DFT results

| crystal | space group | theory | volume [Å^3/atom] |
|---|---|---|---|
| In₂Ni₃Sb₂ | No. 12 | PET-OMat-S (machine-learned potential) | 18.4 |